Task: estimate the HSE06 result for a magnesium dopant on a hafnium site next to an aluminum dopant on a hafnium site in o-HfO2 [Pca21, no. 29] (remark: the host may rearrange around Al_Hf–Mg_Hf(0); the host may rearrange around Mg_Hf(0)).
Answer: complex binding energy (> 0 is attractive) for (Al_Hf-Mg_Hf)^0 from Al_Hf^0 + Mg_Hf^0 1.30 eV